GaAl7N8 [Cm], P on Ga's site, an ordered alloy / r2SCAN meta-GGA / minimum P–N interatomic distance in charge state 0: 1.77 Å / magnitude of the P displacement from its lattice site for defect charge 0: 0.09 Å
ScAl7N8 [Cm], P_Sc, atomically ordered alloy / r2SCAN meta-GGA / minimum P–N interatomic distance in charge state +2: 1.69 Å / magnitude of the P displacement from its lattice site for defect charge +2: 0.05 Å / minimum P–N interatomic distance in charge state 0: 1.76 Å / magnitude of the P displacement from its lattice site for defect charge 0: 0.03 Å
wurtzite AlN [P63mc], P_Al / r2SCAN meta-GGA / minimum P–N interatomic distance in charge state 0: 1.77 Å / magnitude of the P displacement from its lattice site for defect charge 0: 0.11 Å / minimum P–N interatomic distance in charge state -2: 1.84 Å / magnitude of the P displacement from its lattice site for defect charge -2: 0.60 Å
Si2ON2 [Cmc21], P on O's site / r2SCAN meta-GGA / minimum P–N interatomic distance in charge state +3: 1.94 Å / magnitude of the P displacement from its lattice site for defect charge +3: 2.05 Å / minimum P–N interatomic distance in charge state +2: 1.97 Å / magnitude of the P displacement from its lattice site for defect charge +2: 1.27 Å / minimum P–Si interatomic distance in charge state +1: 2.10 Å / magnitude of the P displacement from its lattice site for defect charge +1: 1.11 Å
Al7BN8 [Cm], P on B's site, an ordered alloy / DD-RSH-CAM (remark: this charge state isn't settled) / minimum P–N interatomic distance in charge state -4: 1.85 Å / magnitude of the P displacement from its lattice site for defect charge -4: 0.68 Å
wurtzite GaN [P63mc], interstitial P / HSE06 hybrid DFT / minimum P–N interatomic distance in charge state +3: 1.73 Å / minimum P–N interatomic distance in charge state +1: 1.72 Å / minimum P–N interatomic distance in charge state 0: 1.61 Å / minimum P–N interatomic distance in charge state -1: 1.68 Å
α-Si3N4, P_i / HSE06 hybrid DFT / minimum P–N interatomic distance in charge state +3: 1.81 Å / minimum P–N interatomic distance in charge state +2: 1.79 Å / minimum P–N interatomic distance in charge state +1: 1.85 Å / minimum P–N interatomic distance in charge state 0: 1.85 Å / minimum P–N interatomic distance in charge state -1: 1.89 Å / minimum P–Si interatomic distance in charge state -3: 2.17 Å